Simulation summary

Al3P2As (space group P3m1) by DFT (LDA) -> hole effective mass (harmonic mean over directions) 0.309 m_0, Voigt–Reuss–Hill shear modulus 45.20 GPa, Young's modulus (Voigt–Reuss–Hill average) 115.2 GPa, c11 154.3 GPa, c12 55.20 GPa
W3S5Se, sheet, +1.5% uniaxial strain along a shortest lattice vector by DFT (r2SCAN) (remark: doubtful) -> hole effective mass (harmonic mean over directions) 2.130 m_0
21R-silicon carbide, +1.5% uniaxial strain along [0001], other dimensions held by DFT-PBEsol -> hole effective mass (harmonic mean over directions) 0.697 m_0, strain-induced change in total energy 3.838 meV atom⁻¹, uniaxial stress (tension positive) 7.917 GPa [experiment: unstrained SiC (6H, P63mc): hole mass 1 m_e (single overall value)]
In5Cl9 (space group R-3c), at 6 GPa by revTPSS (remark: doubtful) -> hole effective mass (harmonic mean over directions) 1.757 m_0
ordered GeHf0.5Ti0.5O3 (space group P4/mmm), on the lattice of Sn2HfTiO6 by DFT-PBEsol (remark: doubtful) -> hole effective mass (harmonic mean over directions) 1.595 m_0
h-boron nitride (space group P63/mmc), -2.25% biaxial strain in the (0001) plane, other dimensions held by DFT (r2SCAN) (remark: doubtful) -> hole effective mass (harmonic mean over directions) 0.949 m_0
germanium tetrabromide (space group P-43m), +4.5% biaxial strain in the (001) plane by LAK (remark: doubtful) -> hole effective mass (harmonic mean over directions) 2.463 m_0
YGa2N3 (space group Cmcm) by DFT (r2SCAN) -> hole effective mass (harmonic mean over directions) 0.381 m_0
CaZnO2 (space group R-3m) by LDA+U (remark: doubtful) -> hole effective mass (harmonic mean over directions) 0.929 m_0
ordered WS1.5Se0.5, free-standing 2D crystal, +2% biaxial strain in its plane by PW91 -> hole effective mass (harmonic mean over directions) 1.884 m_0
SnSi4Ge5 (space group I-4m2) by DFT (r2SCAN) -> hole effective mass (harmonic mean over directions) 0.136 m_0, Voigt–Reuss–Hill shear modulus 56.22 GPa, Young's modulus (Voigt–Reuss–Hill average) 135.7 GPa, c11 160.7 GPa, c12 21.62 GPa
HfNbO4 (space group C2/m) by DFT (r2SCAN) (remark: doubtful) -> hole effective mass (harmonic mean over directions) 1.974 m_0